Formula	Space group	Method	Nearest-neighbour Ag–O distance [Å]	Nearest-neighbour Sc–O distance [Å]	Nearest-neighbour Ra–O distance [Å]
radium silver scandium oxide Ra<sub>2</sub>AgScO<sub>4</sub>	P4/mmm	r²SCAN	2.02	2.10	2.84